Formula, Case, Functional, Remark, Result
elementary step NH2N* + * → NHN* + H* on W(110), -, r2SCAN+rVV10//rev-vdW-DF2, the same calculation in rev-vdW-DF2 missed its lab check, barrier height from the adsorbed reactant to the transition state 1.19 eV
formation of 2 N* from surface-bound N2 on the (110) facet of Mo with NH already adsorbed at an areal density of 12.5 nm⁻², 1.12 nm² of surface per periodic cell, optB88-vdW//rev-vdW-DF2, "the same calculation in rev-vdW-DF2 missed its lab check on clean surfaces' barriers; the layer rearranges into a higher form than its reference, and a lower one may exist", "barrier height from the adsorbed reactant to the transition state 1.24 eV; reverse activation energy relative to the separately adsorbed products 2.93 eV; transition-state energy referenced to the vapour-phase reactant 0.65 eV; transition-state destabilisation relative to the clean surface, both energies referenced to the gas (positive = less stable) 1.59 eV"
*CCHCHCHC → *CHCHC + *CHC on the Al-terminated (110) facet of Al3Ti, -, RPBE//rev-vdW-DF2, -, barrier height from the adsorbed reactant to the transition state 1.27 eV
the reaction ring-C6* → chain-C6* on Si-terminated CoSi2(111), "chain-C6: a chain of bare carbon atoms, ring-C6: a ring of bare carbon atoms", rev-vdW-DF2, this method missed its lab check, barrier height from the adsorbed reactant to the transition state 0.57 eV
the reaction Al(EtCp)Cl2* → Al(EtCp)Cl* + Cl* on Al-terminated RuAl(100), -, RPBE//rev-vdW-DF2, the saddle has no imaginary mode on a rigid slab, barrier height from the adsorbed reactant to the transition state 0.19 eV; transition-state energy referenced to the vapour-phase reactant -0.72 eV
the reaction CH3C(O)NCH* → CH3C(O)NC* + H* on Co(0001), -, optB88-vdW//rev-vdW-DF2, the same calculation in rev-vdW-DF2 missed its lab check, barrier height from the adsorbed reactant to the transition state 0.43 eV
"decomposition of surface-bound Al(CH3CH(CH2)CH3)(Me-amd) to adsorbed Al(CH3CH(CH2)CH3) and adsorbed N,N'-dimethylacetamidinate on the Al/Co-terminated (110) face of CoAl", "Me-amd: N,N'-dimethylacetamidinate", RPBE//rev-vdW-DF2, -, barrier height from the adsorbed reactant to the transition state 0.35 eV
the reaction MoO2(NH3)Cl* → MoO2(HCl)(NH2)* on Mo/N-terminated β-Mo2N(001), -, RPBE//rev-vdW-DF2, "only an estimate, as no saddle converged", barrier height from the adsorbed reactant to the transition state 1.48 eV
reaction Rh(acac)(cod)* → Rh(acac)* + cod* on Rh(111) precovered with 10.2 Si per nm², "1.57 nm² cell, acac: acetylacetonate, cod: 1,5-cyclooctadiene", optB88-vdW//rev-vdW-DF2, "the same calculation in rev-vdW-DF2 missed its lab check on clean surfaces' barriers; a bond is so stretched that an adsorbate may be little more than its pieces; an adsorbed state may be short-lived; the barrier may be far too high, as the path may not begin at the reactant's lowest pose; the surface itself rearranges; only an estimate, as no saddle converged", barrier height from the adsorbed reactant to the transition state 1.61 eV
H2(ads) → 2 H(ads) on Cp-covered Ru(0001) (1.3 Cp nm⁻²), 1.59 nm² of surface per periodic cell, rev-vdW-DF2, this method missed its lab check on clean surfaces' barriers, barrier height from the adsorbed reactant to the transition state 0.01 eV; reverse activation energy relative to the separately adsorbed products 0.75 eV; transition-state energy referenced to the vapour-phase reactant -0.47 eV
the reaction Ir(EtCp)(cod)* → Ir(cod)* + (EtCp)* on Ir(111), "cod: 1,5-cyclooctadiene", r2SCAN+rVV10//rev-vdW-DF2, the same calculation in rev-vdW-DF2 missed its lab check; the saddle is mainly another motion than the bond's breaking, barrier height from the adsorbed reactant to the transition state 0.89 eV; transition-state energy referenced to the vapour-phase reactant -0.77 eV
reaction CNH2* → NH2* + C* on Si-terminated ZrSi2(021) (axes c < a < b), -, r2SCAN+rVV10//rev-vdW-DF2, the same calculation in rev-vdW-DF2 missed its lab check, barrier height from the adsorbed reactant to the transition state 0.51 eV
dissociation of adsorbed SiF2I into SiF2* and I* on Si-terminated t-MoSi2(112) (tetragonal), -, r2SCAN+rVV10//rev-vdW-DF2, the same calculation in rev-vdW-DF2 missed its lab check; further bonds break past the saddle, barrier height from the adsorbed reactant to the transition state 0.64 eV
"loss of one N atom from adsorbed CCN to the Al/Rh-terminated RhAl(110) surface, leaving C2* and N*", -, r2SCAN+rVV10//rev-vdW-DF2, the same calculation in rev-vdW-DF2 missed its lab check, barrier height from the adsorbed reactant to the transition state 2.02 eV
*Al(C2H5)3Br → *Al(C2H5)2Br + *C2H5 on the Al-terminated (110) facet of Al3Ta, -, optB88-vdW//rev-vdW-DF2, "the same calculation in rev-vdW-DF2 missed its lab check; only an estimate, as no saddle converged", barrier height from the adsorbed reactant to the transition state 0.39 eV
dissociation of adsorbed SiCl2N(C(CH3)(NCH(CH3)2))(CH(CH3)2) into adsorbed iPr-amd and adsorbed SiCl2 on Co/Si-terminated CoSi(100), "iPr-amd: N,N'-diisopropylacetamidinate", optB88-vdW//rev-vdW-DF2, the same calculation in rev-vdW-DF2 missed its lab check, barrier height from the adsorbed reactant to the transition state 0.20 eV
dissociation of adsorbed N2H4 into 2 adsorbed NH2 on the N/Ti-terminated TiN(100) surface, -, optB88-vdW//rev-vdW-DF2, the same calculation in rev-vdW-DF2 missed its lab check, barrier height from the adsorbed reactant to the transition state 0.35 eV; transition-state energy referenced to the vapour-phase reactant -0.78 eV
cyclo[C(CH2CH3)(SiCl2)CHCHCHCH]* → cyclo[C(CH2CH3)(SiCl)CHCHCHCH]* + Cl* on CsCl-type RuSi(110) with mixed Ru/Si termination, -, RPBE//rev-vdW-DF2, -, barrier height from the adsorbed reactant to the transition state 0.64 eV
fragmentation Ta(CH3O)2(a) → Ta(CH3O)(a) + CH3O(a) on (10-11)-oriented ε-TaN with nitrogen termination, -, RPBE//rev-vdW-DF2, -, barrier height from the adsorbed reactant to the transition state 0.81 eV
elementary step SiClI* + * → SiCl* + I* on TaSi2(10-12) with Si termination, -, rev-vdW-DF2, this method missed its lab check, barrier height from the adsorbed reactant to the transition state 0.04 eV
"CH4* -> CH3* + H* on RhSi(011) with the MnP structure, Si-terminated, in the b < a < c setting", -, RPBE//rev-vdW-DF2, -, barrier height from the adsorbed reactant to the transition state 1.34 eV; transition-state energy referenced to the vapour-phase reactant 1.43 eV
"loss of one H atom from adsorbed Hf(NH2)I to the Hf/N-terminated HfN(100) surface, leaving Hf(NH)I* and H*", -, RPBE//rev-vdW-DF2, "the program warned about an electronic state; the barrier may be too low, as DFT didn't follow the whole path", barrier height from the adsorbed reactant to the transition state 0.81 eV
"dissociation step SiI(a) → I(a) + Si(a) on IrSi(011) (Si-terminated, b < a < c)", -, optB88-vdW//rev-vdW-DF2, the same calculation in rev-vdW-DF2 missed its lab check; an adsorbate has partly split, barrier height from the adsorbed reactant to the transition state 0.07 eV
Al(CH3)2ClI(ads) → Al(CH3)ClI(ads) + CH3(ads) on Al-terminated theta-CuAl2(001), -, r2SCAN+rVV10//rev-vdW-DF2, the same calculation in rev-vdW-DF2 missed its lab check, barrier height from the adsorbed reactant to the transition state 0.18 eV